Simulation summary

alpha-iron(III) oxide [R-3c], transition: Néel
functional: r2SCAN
energy of disordered spins above the order: 174 meV per spin
share of their size that disordered spins keep: 102 %
change of pressure as the spins disorder: 2.9 GPa

MgZnP4 [P2_1/c]
functional: r2SCAN
electronic permittivity by r2SCAN: 7.71

LiGaSnF6 [Pc]
functional: PBEsol
magnetic moment: 0.00 μB/atom

CsMnF4 [P4/n]
functional: r2SCAN+U
formation energy: -2.98 eV/atom

Rb2MgCoF6 [P4/mmm]
functional: r2SCAN+U
volume: 13.7 Å³/atom

NiSi2P3 [Imm2]
functional: PBE
bulk modulus: 105 GPa

indium oxyfluoride (InOF) [Pbcm]
functional: r2SCAN
density: 6.60 g/cm³
energy above competing phases: 37 meV/atom
cohesive energy: 4.31 eV/atom
experimental value: InOF (Fddd): density 6.6 g/cm³

Co2IO6 [P312]
functional: r2SCAN
magnetic moment: 0.00 μB/atom

Tm2O2(CN2) [P-3m1]
functional: r2SCAN
density: 7.37 g/cm³
energy above competing phases: -60 meV/atom

Rb2Au3Tl [Pmma]
functional: r2SCAN
magnetic moment: 0.00 μB/atom

Mg2PbP2 [P-3m1]
functional: DD-RSH-CAM with spin-orbit coupling
theoretical band gap: 0.70 eV

Sc6Ru2Ga [Immm]
functional: r2SCAN
volume: 20.4 Å³/atom

BiAs3Te6 [Cm]
functional: r2SCAN+rVV10
formation energy: -0.05 eV/atom

lithium digermanate (Li2Ge2O5) [Ccc2]
functional: DD-r2SCANH with spin-orbit coupling
excess of the least direct gap over the band gap by DD-r2SCANH: 0.13 eV

hollandite-type KV4O8
functional: r2SCAN
magnetic moment: 0.38 μB/atom

BaIrP [P2_13]
functional: PBE
volume: 23.2 Å³/atom